DFT results

LaGeSi(100) surface (space group I-4m2), 8.6 Å film
functional: r²SCAN
D(E) averaged from about 0.2 eV below to about 0.2 eV above EF: 0.443 states/eV per atom

hcp Mg(0001) surface, 10.3 Å film
functional: GGA-PBE
remark: doubtful
D(E) averaged from about 0.2 eV below to about 0.2 eV above EF: 0.485 states/eV per atom

TiTaMo2 (space group Imm2)
functional: GGA-PBEsol
D(E) averaged from about 0.2 eV below to about 0.2 eV above EF: 0.853 states/eV per atom
Fermi velocity averaged over the Fermi surface: 4.351 10⁵ m/s

TiNiSi2 (space group Pmn21), (100) surface, 7.6 Å film
functional: RPBE
D(E) averaged from about 0.2 eV below to about 0.2 eV above EF: 0.458 states/eV per atom

WMoN2 (space group P3m1), (11-20) surface, 4.3 Å film
functional: r²SCAN
D(E) averaged from about 0.2 eV below to about 0.2 eV above EF: 0.418 states/eV per atom

MnNi2(110) surface (space group I4/mmm), 7.5 Å film
functional: GGA-PBE
D(E) averaged from about 0.2 eV below to about 0.2 eV above EF: 1.107 states/eV per atom
DOS spin polarization near EF: -31.90 %
highest spin moment of any atom: 3.744 Bohr magnetons

TiMo (space group Cmmm), (100) surface, 14.3 Å film
functional: GGA-PBE
D(E) averaged from about 0.2 eV below to about 0.2 eV above EF: 1.326 states/eV per atom

CoAl (space group R-3m)
functional: LDA
D(E) averaged from about 0.2 eV below to about 0.2 eV above EF: 0.918 states/eV per atom
Fermi velocity averaged over the Fermi surface: 3.268 10⁵ m/s
DOS spin polarization near EF: -44.34 %
highest spin moment of any atom: 0.739 Bohr magnetons

L12 Fe3Ni (space group Pm-3m)
functional: GGA-PBEsol
D(E) averaged from about 0.2 eV below to about 0.2 eV above EF: 1.334 states/eV per atom
Fermi velocity averaged over the Fermi surface: 2.583 10⁵ m/s
highest spin moment of any atom: 2.316 Bohr magnetons

B2 PdAl(110) surface, 8.6 Å film
functional: GGA-PBE
D(E) averaged from about 0.2 eV below to about 0.2 eV above EF: 0.399 states/eV per atom

TiCrP(10-10) surface (space group P-62m), 16.6 Å film
functional: LDA
remark: doubtful
D(E) averaged from about 0.2 eV below to about 0.2 eV above EF: 0.714 states/eV per atom

Pd2LiBi(110) surface (space group Fm-3m), 4.6 Å film
functional: GGA-PBE
D(E) averaged from about 0.2 eV below to about 0.2 eV above EF: 0.407 states/eV per atom

Na6ZnGe2(010) surface (space group C2/m), 5.2 Å film
functional: GGA-PBEsol
D(E) averaged from about 0.2 eV below to about 0.2 eV above EF: 0.272 states/eV per atom

NbC(110) surface (space group F-43m), 5.1 Å film
functional: LDA
D(E) averaged from about 0.2 eV below to about 0.2 eV above EF: 0.614 states/eV per atom

WC-type NbN(11-20) surface, 8.8 Å film
functional: GGA-PBEsol
D(E) averaged from about 0.2 eV below to about 0.2 eV above EF: 0.547 states/eV per atom

NbReSi(10-10) surface (space group P-62m), 17.9 Å film
functional: r²SCAN
D(E) averaged from about 0.2 eV below to about 0.2 eV above EF: 0.488 states/eV per atom

ordered W0.6Mo0.4 (space group C2/m)
functional: vdW-DF-cx
D(E) averaged from about 0.2 eV below to about 0.2 eV above EF: 0.524 states/eV per atom

WGe (space group P213)
functional: GGA-PBE
D(E) averaged from about 0.2 eV below to about 0.2 eV above EF: 0.638 states/eV per atom

TiNbRu2 (space group P4/mmm)
functional: r²SCAN
D(E) averaged from about 0.2 eV below to about 0.2 eV above EF: 0.677 states/eV per atom
Fermi velocity averaged over the Fermi surface: 3.790 10⁵ m/s

Ba2AlAs, (010)-oriented film, about 8 Å thick (on the ordered crystal's own axes)
functional: GGA-PBE
D(E) averaged from about 0.2 eV below to about 0.2 eV above EF: 1.013 states/eV per atom

ThCr2Si2-type BaRh2As2(101) surface, 11.5 Å film
functional: r²SCAN
D(E) averaged from about 0.2 eV below to about 0.2 eV above EF: 0.458 states/eV per atom

HfMoSi (space group Pnma), (010) surface, 3.5 Å film
functional: GGA-PBE
D(E) averaged from about 0.2 eV below to about 0.2 eV above EF: 0.733 states/eV per atom

YB6(111) surface (space group Pm-3m), 11.8 Å film
functional: GGA-PBE
D(E) averaged from about 0.2 eV below to about 0.2 eV above EF: 0.104 states/eV per atom

AuNiPdSn (space group P3m1)
functional: r²SCAN
D(E) averaged from about 0.2 eV below to about 0.2 eV above EF: 0.464 states/eV per atom
Fermi velocity averaged over the Fermi surface: 5.203 10⁵ m/s